DFT-PBE predicts that monoclinic FeNi3B3 in Cc, No. 9 ((001)-plane biaxial strain: +0.8%) has a unit-cell parameter a of 6.424 Å, a lattice parameter b of 4.955 Å, a unit-cell edge length c of 7.742 Å, a calculated density of 7.283 g cm⁻³, a ⟨dNN⟩ of 1.985 Å and a smallest first-neighbour distance of iron of 2.034 Å.
DFT-PBEsol gives LiSrTiH6 in F-43m (-3% uniaxial strain along [111], other dimensions held) a computed Eg of 0.00 eV.
PBE+D3(BJ) predicts that trigonal Os2Se3Te in P3m1, No. 156 has a calculated density of 9.716 g cm⁻³, a ⟨dNN⟩ of 2.528 Å, a unit-cell parameter a of 3.507 Å, a unit-cell edge length c of 11.95 Å and an average Os-site bond length (6 nearest neighbors) of 2.552 Å.
DFT-PBE predicts that orthorhombic Pt4GeSi in Pmmn, No. 59 has a formation energy from the elements of -0.33 eV per atom.